Simulation summary

Compound  Space group  Case  Theory  Remark  Result
zinc-blende AlP  F-43m  Pb on Al's site  DD-RSH-CAM  spin-orbit coupling matters here, and is left out; a lower state may be missing; this method missed its lab check  trap level Et − Ev (+/0) 2.11 eV; donor ionization energy (+/0) 0.38 eV
ordered Sc0.125Al0.875N  Cm, #8  Cd_{Sc}, alloy with an ordered atomic arrangement  DFT-HSE06  the host's gap may be too narrow; not checked against measurements  acceptor ionization energy (0/-) 1.17 eV; trap depth Ec − Et (0/-) 4.18 eV